[r²SCAN] orthorhombic In4AuPtSr2 (space group Amm2): elastic constant (C44) = 25.3 GPa, elastic constant (C55) = 25.8 GPa, elastic constant (C66) = 51.8 GPa